We ran PBE0-D3(BJ)//ωB97X-D3(BJ) on the gas-phase dissociation MeCN → CN + CH3 (parent molecule: acetonitrile) (remark: not checked against measurements) and found that its bond dissociation energy (BDE) at 0 K is 5.41 eV.
We ran CCSD(T)//ωB97X-D3(BJ) on gas-phase negative ion formation via e⁻ + AlHI → AlI + H⁻ (remark: not checked against measurements) and found that its 0 K thermochemical limit for the reaction is 0.83 eV.
We ran r2SCAN with HSE06 band edges on La at the Mg position in rutile magnesium difluoride (space group P4_2/mnm, #136) (remark: a further charge may be stable; this method missed its lab check) and found that its most positive thermodynamically stable charge state is 1 e and its q_min (lowest stable charge state) is 0.00 e.
We ran ωB97M(2)//PBE0-D3(BJ) on the gas-phase reaction [Mg(NCO)2]2 → 2 Mg(NCO)2 (remark: not checked against measurements) and found that its Δ_dissH(298 K) is 207.3 kJ/mol.
When Cu_2 on α-cristobalite SiO2(101) with 4.9 F/nm² (most stable of the structures adsorbed flat) is calculated with r2SCAN+rVV10, the min. d(Cu–Cu), intracluster is 2.18 Å, the closest contact with a surface F atom is 2.21 Å, the cluster net charge from Bader analysis is 0.09 e, the Σm_Hirshfeld over the cluster atoms (spin only) is 0.0 Bohr magnetons and the adhesion energy of the cluster to the support, without cluster relaxation energy (positive = attractive) is 0.55 eV.
When diffusion of the Sc self-interstitial in bulk L12 Al3Sc is calculated with RPBE (remark: not checked against measurements; the defect's lowest form includes an antisite, and might come apart; a path might leave an antisite behind), the activation barrier for migration is 0.79 eV.
We ran DFT (r2SCAN) on Cr on In's site in bixbyite In2O3 (space group Ia-3) (on the 24d site with 6 O neighbours at a mean 2.19 Å) (remark: this charge state isn't settled) and found that its distance between Cr and its nearest neighbor O in the 0 charge state is 2.02 Å and its displacement of Cr from the lattice site in charge state 0 is 0.04 Å.
We ran RPBE + transition-state theory with r2SCAN vibrations on an Al monovacancy in OsAl (space group Pm-3m, #221) (remark: the same calculation in r2SCAN missed its lab check on diffusion in compounds; its lowest form is Os vacancy plus Os on Al's site; uses lower magnetic states in which it wasn't relaxed) and found that its lg D of the migrating defect, D in cm² s⁻¹, 300 °C is -27.4.
When the reaction [C6H6N]* + MoOF4 → F* + [C6H6N]MoOF3* at a full inhibitor layer of aniline (bound by aniline → C6H6N* + ½ H2; 4.5 per nm²) on bare TiN(100) surface (in-plane cell area 1.78 nm²) is calculated with optB88-vdW//r2SCAN+rVV10 (remark: not checked against measurements; from a constrained structure, not a true saddle; the top may be a constrained point on the way into the layer), the saddle-point energy relative to the isolated reactants is 0.64 eV.
We ran ωB97M-V/SMD//B3LYP-D4 with no outer waters on the aqueous conversion of [Si(C2H3O2)2(OH)2] (tetrahedral, singlet, ligand bound by 2 carboxyl O) to [Si(C2H3O2)2(OH)2(H2O)] (trigonal bipyramidal, singlet, ligand bound by 2 carboxyl O) (balanced by liquid water; ligand, in any protonation state: acetate) (remark: not checked against measurements) and found that its change in standard Gibbs free energy at 25 °C is 24.1 kJ/mol.
We ran optB88-vdW//r2SCAN+rVV10 on the reaction N-H* + MoO2Cl2 → N-MoO2Cl* + HCl at a full inhibitor layer of 2,2,6,6-tetramethyl-3,5-heptanedione (enol) (bound by Hthd + NH2* → C11H19O2* + NH3; 1.7 per nm²) on non-crystalline Si3N4 with 4.3 surface NH2 and 4.3 surface NH per square nanometer (in-plane cell area 1.16 nm²) (remark: not checked against measurements; from a constrained structure, not a true saddle; its edge-sharing tetrahedra may be unusually reactive; one patch of a glass that a learned potential made; the slab has a lower form) and found that its saddle-point energy relative to the isolated reactants is 1.20 eV and its transition-state energy relative to the adsorbed state is 1.72 eV.
When the gas-phase reaction Si(OMe)3(OSiMe3) → Si(OMe)3 + OSiMe3 is calculated with a collision-limit estimate on PBE0-D3(BJ) (remark: not checked against measurements), the upper-bound log10 k(p→∞) at 200 °C, with k in s⁻¹ is -43.2, the upper-bound log10 k(p→∞) at 300 °C, with k in s⁻¹ is -32.1 and the upper-bound log10 k(p→∞) at 400 °C, with k in s⁻¹ is -24.3.
When Ge–H bond oxidation in GeH(GeH3)2-H (Ge cluster model) by aqueous HO2⁻ (no further explicit waters, etchant at 1 mol/L, one-step oxidation) is calculated with ωB97M-V/C-PCM//B3LYP-D4 (remark: this method missed its lab check; B3LYP-D4 and ωB97M-V disagree, so the saddle may be misplaced; probably too high, as this functional overestimates saddles with a long O-O bond; with so few waters the separated reactants lie too high, so the etchant seems too reactive; ωB97M-V's barriers for Ge and SiGe are far above those from measured etch rates), the ΔG‡(25 °C, largest rise from reactants or any earlier minimum) is 105.1 kJ/mol and the log10 of the Eyring rate constant per bond (s⁻¹) at 25 °C and 1 M etchant is -5.6.
We ran RPBE//r2SCAN+rVV10 on the reaction AlCl3 → AlCl2* + Cl* on clean (0001) facet of Ru (in-plane cell area 1.01 nm²) (remark: r2SCAN+rVV10 missed its lab check on barriers) and found that its transition-state energy relative to the adsorbed state is 0.07 eV and its saddle-point energy relative to the isolated reactants is -1.04 eV.
When C on B's site in cubic BAs (space group F-43m) (charge +1) is calculated with DFT (r2SCAN), the C displacement from the ideal lattice site is 0.00 Å.
We ran ωB97X-D3(BJ) on the abstraction saddle point of the gas-phase reaction Al(CH3)2Cl + CH3 → Al(CH2)(CH3)Cl + CH4 (reaction path with spin multiplicity 2) and found that its imag. freq. (abs. value) is 1705 cm⁻¹, its Hirshfeld charge of the first reactant fragment is -0.01 e and its summed atomic spin populations Σρ_spin of the reactant 1 fragment is 0.47.
We ran transition-state theory on r2SCAN+rVV10 on the reaction SiCl2(g) + H* → SiHCl2* (insertion in a surface bond) at a surface Si atom at a step's edge on hydrogen-covered silicon (001)-2×1 surface containing nonrebonded SB steps (in-plane supercell area 4.73 nm²) (remark: not checked against measurements) and found that its decadic logarithm of the rate per available site in 1/s, from the gas phase over the barrier, at 1 Torr and 400 °C is 0.4, its decadic logarithm of the rate per available site in 1/s, from the gas phase over the barrier, at 1 Torr and 600 °C is 0.6, its decadic logarithm of the rate per available site in 1/s, from the gas phase over the barrier, at 1 Torr and 800 °C is 0.7, its decadic logarithm of the rate per available site in 1/s, from the gas phase over the barrier, at 1 Torr and 1000 °C is 0.9, its log10(k/s⁻¹) from the adsorbed state at 400 °C is 8.0 and its log10(k/s⁻¹) from the adsorbed state at 600 °C is 8.9.
When the third transition state for H3PO4-assisted hydrolysis of the Si–N bond in the silicon nitride cluster model Si(NHSiH3)3-NH2 in aqueous solution (3 further explicit waters, etchant at 1 mol/L, associative path; at this point: Si-O forms) is calculated with B3LYP-D4/C-PCM, the length of the Si–N bond to the leaving group is 1.982 Å, the unsigned wavenumber of the imaginary mode is 66 cm⁻¹, the Si-O distance (forming bond) is 3.001 Å and the angle between the incoming and leaving groups at the reaction center is 89 °.
When a Si dangling bond (backed by three Si, a model of the Pb1 centre) near the interface of interface model 2 of SiO2 on Si(001) (1.1 Å into the Si from interface 2, total charge +1, reaction: Si-H + H in a bond of the channel → bare Si + H2) is calculated with HSE06 + transition-state theory with a kT/h prefactor (remark: one path at one site in one model; an end point may not be fully relaxed; this method missed its lab check), the log10(k_f/s⁻¹) with zero-point energy correction at 125 °C is 2.6, the log10(k_f/s⁻¹) with zero-point energy correction at 400 °C is 7.1, the log10 of the reverse-reaction rate per second with zero-point vibrational energy correction, 125 °C is 7.9 and the log10 of the reverse-reaction rate per second with zero-point vibrational energy correction, 400 °C is 10.2.
We ran DFT-PBEsol on Hf2CuGe4 (space group Cmcm, #63) (DFT-r2SCAN optimised structure, c_0 < a_0 < b_0) and found that its resistivity–mean free path product for transport along a, constant-λ approximation is 17.1 ×10⁻¹⁶ Ω m², its ρλ along the b axis at constant λ is 46.4 ×10⁻¹⁶ Ω m², its (ρ₀λ)_c, constant mean free path is 19.2 ×10⁻¹⁶ Ω m² and its resistivity times electron mean free path (same λ for all states, from the directional mean of the conductivity) is 22.7 ×10⁻¹⁶ Ω m².
When interstitial Ru in α-SnO (space group P4/nmm) (with the pure elements as reservoirs) is calculated with rev-vdW-DF2 with HSE06 band edges (remark: an unsure finite-size correction; a lower state may be missing; not checked against measurements), the formation energy ΔE_f with the Fermi level at the center of the bandgap is 3.65 eV and the stable charge state q at midgap E_F is 0.00 e.
We ran rev-vdW-DF2 with spin-orbit coupling on 3L MoS2 (AbA CaC AbA) (site letters run upward through the stack, cations lowercase and anions uppercase) (remark: not checked against measurements) and found that its average electrostatic potential at the atoms of layer 2 relative to those of layer 1 (layers numbered from the bottom) is 70.1 mV and its average electrostatic potential at the atoms of layer 3 relative to those of layer 2 (layers numbered from the bottom) is -70.1 mV.
When the 180° DW on (110) in o-Hf0.5Zr0.5O2 (Pca21) (with the tetragonal pattern reversed and the polar layers shifted by half a cell, cations ordered in planes that alternate along c) is calculated with r2SCAN+rVV10 (remark: not checked against measurements), the calculated band gap (of a single domain, on the supercell's k-mesh) is 4.5 eV, the calculated band gap (with the walls, on the supercell's k-mesh) is 4.0 eV, the valence-band edge shift with respect to the single domain is 0.26 eV and the change in conduction band minimum from the single-domain value is -0.25 eV.
We ran HSE06 (relaxed in HSE06) on Cl_O in amorphous In-Ga-Zn-O (In:Ga:Zn = 2:3:1) (O site originally coordinated by Ga (1.83 Å) and two In (2.01 and 2.33 Å)) (remark: a learned potential made the glass; not checked against measurements; one site in one model) and found that its energy of the oxygen vacancy filling reaction with half a molecule of Cl2 (defect charge 0 unfilled and +1 filled, Fermi level at the conduction band minimum, negative if favoured) is -0.20 eV and its energy of the oxygen vacancy filling reaction with half a molecule of Cl2 (defect charge +2 unfilled and +1 filled, Fermi level at the conduction band minimum, negative if favoured) is -2.14 eV.